{"compound": "Sc4MoAl3", "space_group": "I4/mmm", "method": "HSE03", "remark": "doubtful: the average over energy may be far from the value at the Fermi level itself, and can even change the other way", "density of states within about 0.4 eV of the Fermi level [states/eV per atom]": 0.443}
{"compound": "Mn2Fe2Co3Ni9", "space_group": "Pmm2", "method": "MS-B86bl", "density of states within about 0.4 eV of the Fermi level [states/eV per atom]": 0.735, "spin polarisation near the Fermi level [%]": -7.54, "largest spin moment on one atom [μB]": 3.202}